Simulation summary

ordered Sc0.5In0.25Ga0.25N (space group P3m1), -0.8% uniaxial deformation along [0001] | r2SCAN meta-GGA | theoretical smallest valence-to-conduction band gap at the same k-point: 1.756 eV
Ba3OZn (space group Pm-3m) | DFT-LDA | V/N: 30.2 Å3/atom
TiNb2Ni2Ru (space group I4/mmm) | r2SCAN+rVV10 | density of states within about 0.4 eV of the Fermi energy: 0.782 states/eV per atom
Al2B (space group P-3m1) | HSE06 hybrid DFT | V/N: 12.7 Å3/atom
L10 PtV, -1% uniaxial deformation along [001] | r2SCAN meta-GGA | average Poisson strain: 0.237 %
AuGaY (space group P63/mmc) | GGA-PBEsol | ΔH_f: -0.85 eV atom⁻¹
Al3AsPSb (space group C222) | PET-OMat-S (machine-learned potential) | bulk modulus: 64 GPa
HgSe6Zn5 (space group C222) | GGA-PBEsol | transverse elastic wave velocity in the polycrystal: 2.072 km/s | Debye temperature from elastic wave velocities: 241.8 K
AlCu4 (space group Cmmm) | GGA-PBEsol | ΔH_f: 0.13 eV atom⁻¹
Al3BaMg (space group I-4m2) | GGA-PBEsol | V/N: 24.4 Å3/atom
Ge5HfN8 (space group R-3m) | DFT-LDA | ΔH_f: -0.49 eV atom⁻¹
AgIn5S4Se4 (space group P-42m) | GGA-PBEsol | V/N: 26.4 Å3/atom
SrAlSi2 (space group P-3m1) | MS2 (remark: doubtful) | density of states within about 0.2 eV of the Fermi energy: 0.164 states/eV per atom
ordered Hf0.25Zr0.75B (space group Cm) | r2SCAN meta-GGA | average distance from Hf to its 7 nearest neighbors: 2.576 Å | average distance from Zr to its 7 nearest neighbors: 2.585 Å
CoPdSi2 (space group P21) | r2SCAN meta-GGA | volumetric mass density: 7.511 g/cm³ | average nearest-neighbor distance: 2.380 Å | lattice parameter a: 4.599 Å | lattice constant b: 4.619 Å | c: 4.613 Å | angle β between the conventional lattice vectors a and c: 91.97 degrees
NbPd2Ti (space group P4/mmm) | rMS-RPBEl | ΔH_f: -0.44 eV atom⁻¹
ordered Sr0.5Ca0.5RuSi0.25Ge0.75 (space group I4mm), biaxial ε_∥ = +2.4%, (001) plane | GGA-PBEsol | lowest optical phonon frequency at Γ (imaginary shown as negative): 94.15 cm^-1
Si2TaV2 (space group P4/mbm) | rSCAN (remark: doubtful: the average over energy may be far from the value at the Fermi level itself, and can even change the other way) | density of states within about 0.2 eV of the Fermi energy: 0.702 states/eV per atom
As2In2KORb (space group Cm) | r2SCAN+rVV10 | theoretical smallest valence-to-conduction band gap at the same k-point: 1.267 eV
NbTaW2Si2 (space group Fmm2) | r2SCAN meta-GGA | volumetric mass density: 12.69 g/cm³ | average nearest-neighbor distance: 2.560 Å | lattice parameter a: 5.007 Å | lattice constant b: 8.601 Å | c: 8.478 Å | average distance from the Nb site to its 15 nearest neighbors: 2.964 Å
ordered Al0.75Ga0.25P0.5Sb0.5 (space group Pm) | PET-MAD-S 1.6 (machine-learned potential) | longitudinal sound velocity v_l (polycrystalline): 5.417 km/s | transverse elastic wave velocity in the polycrystal: 3.075 km/s | Debye temperature from elastic wave velocities: 350.1 K
Ni2O5S7Ta4 (space group Amm2) | HSE12 | net magnetic moment μ: 0.11 μ_B/atom
Zr3Ru2NbN6 (space group P3m1) | r2SCAN+SOC (remark: doubtful: it includes the strain energy of another functional's geometry) | ΔH_f: -1.07 eV atom⁻¹
LuIn2AuO6 (space group P-1) | SCAN+rVV10 | V/N: 12.5 Å3/atom